formula  symmetry  functional  density of electronic states g(E) within roughly 0.4 eV on either side of the Fermi level [states/eV per atom]  modulus of rigidity (Hill average) [GPa]  VRH-averaged elastic modulus E [GPa]  Poisson's ratio (Hill)  aggregate compressional wave velocity V_P [km s⁻¹]  transverse sound velocity v_t of the polycrystalline aggregate [km s⁻¹]
Sc6Se5  C2/m  r2SCAN  0.609  38.29  98.74  0.289  5.233  2.849